compound  case  theory  quadrupole coupling eQVzz/h of ¹¹B [MHz]  net spin on the atom (in its Voronoi cell) [electrons]
hexagonal BN  complex formed by a N-on-B antisite defect and O incorporated on the N sublattice, at the measured lattice, charge 0, spin 1/2, about Cs symmetry, nucleus: B with 1 O at 1.37 Å and 2 N at 1.43 to 1.45 Å, 2.9 Å from the atom with the most spin, mean of 2 alike  r²SCAN on HSE06 geometries  3.69  0.003